formula  symmetry  theory  result
TaFeCo  Imma, orthorhombic  DFT (r2SCAN)  unscreened plasma energy of the conduction electrons 3.67 eV; lowest of the three principal unscreened plasma energies 3.52 eV; energy of the lowest plasmon mode 20.45 eV; quasi-static Q_LSPR (−ε1/ε2) at 633 nm 0.08; solar energy absorption of an opaque layer 38 %; luminous transmittance of a 10 nm thick film 17 %
Mg2RhIrSn4  Amm2  DFT (r2SCAN)  unscreened plasma energy of the conduction electrons 4.16 eV; lowest of the three principal unscreened plasma energies 3.54 eV; energy of the lowest plasmon mode 15.52 eV; solar energy absorption of an opaque layer 46 %; luminous transmittance of a 10 nm thick film 22 %; width of the energy range where the principal components of Re ε differ in sign 0.00 eV
HoHg  Pm-3m  DFT (r2SCAN)  unscreened plasma energy of the conduction electrons 4.92 eV; energy of the lowest plasmon mode 7.40 eV; solar energy absorption of an opaque layer 45 %; luminous transmittance of a 10 nm thick film 27 %; average interband contribution to Im(ε) in the 800–2500 nm range 16
VFeIrZn  F-43m, cubic  DFT (r2SCAN)  unscreened plasma energy of the conduction electrons 2.21 eV; energy of the lowest plasmon mode 15.68 eV; solar energy absorption of an opaque layer 40 %; luminous transmittance of a 10 nm thick film 15 %; average interband contribution to Im(ε) in the 800–2500 nm range 47
VMo5Cr4  P4/mmm  DFT (r2SCAN)  unscreened plasma energy of the conduction electrons 5.74 eV; lowest of the three principal unscreened plasma energies 5.29 eV; energy of the lowest plasmon mode 11.05 eV; solar energy absorption of an opaque layer 35 %; luminous transmittance of a 10 nm thick film 12 %; width of the energy range where the principal components of Re ε differ in sign 0.00 eV
Ni4GaGe3  Pmc2_1, orthorhombic  DFT (r2SCAN)  unscreened plasma energy of the conduction electrons 4.56 eV; lowest of the three principal unscreened plasma energies 2.96 eV; energy of the lowest plasmon mode 17.82 eV; quasi-static Q_LSPR (−ε1/ε2) at 633 nm 0.08; solar energy absorption of an opaque layer 41 %; luminous transmittance of a 10 nm thick film 28 %
Sn4SbTe3  I4/mmm  r2SCAN+rVV10  unscreened plasma energy of the conduction electrons 4.18 eV; lowest of the three principal unscreened plasma energies 2.96 eV; energy of the lowest plasmon mode 14.86 eV; quasi-static Q_LSPR (−ε1/ε2) at 633 nm 0.62; solar energy absorption of an opaque layer 29 %; luminous transmittance of a 10 nm thick film 12 %
Sc3S4  Cmmm, orthorhombic  DFT (r2SCAN)  unscreened plasma energy of the conduction electrons 3.66 eV; lowest of the three principal unscreened plasma energies 3.29 eV; energy of the lowest plasmon mode 1.39 eV; threshold photon energy ħω_ib for interband absorption 2.65 eV; transparency bandwidth above the plasmon resonance 1.26 eV; solar energy absorption of an opaque layer 66 %
IrCu5Ga2  Pbam, orthorhombic  DFT (r2SCAN)  unscreened plasma energy of the conduction electrons 4.54 eV; lowest of the three principal unscreened plasma energies 3.88 eV; energy of the lowest plasmon mode 17.12 eV; quasi-static Q_LSPR (−ε1/ε2) at 633 nm 0.44; solar energy absorption of an opaque layer 34 %; luminous transmittance of a 10 nm thick film 25 %
Ba2CuZn3Ga4  P-4m2  DFT (r2SCAN)  unscreened plasma energy of the conduction electrons 4.83 eV; lowest of the three principal unscreened plasma energies 3.93 eV; energy of the lowest plasmon mode 11.10 eV; quasi-static Q_LSPR (−ε1/ε2) at 633 nm 0.46; solar energy absorption of an opaque layer 38 %; luminous transmittance of a 10 nm thick film 30 %
CsCl-type HoMg  -  DFT (r2SCAN)  unscreened plasma energy of the conduction electrons 4.21 eV; energy of the lowest plasmon mode 11.90 eV; quasi-static Q_LSPR (−ε1/ε2) at 633 nm 0.14; solar energy absorption of an opaque layer 43 %; luminous transmittance of a 10 nm thick film 28 %; average interband contribution to Im(ε) in the 800–2500 nm range 20
Ba2Ni4CuSi4  C2/m, monoclinic  DFT (r2SCAN)  unscreened plasma energy of the conduction electrons 3.48 eV; lowest of the three principal unscreened plasma energies 2.10 eV; energy of the lowest plasmon mode 12.32 eV; quasi-static Q_LSPR (−ε1/ε2) at 633 nm 0.18; solar energy absorption of an opaque layer 46 %; luminous transmittance of a 10 nm thick film 40 %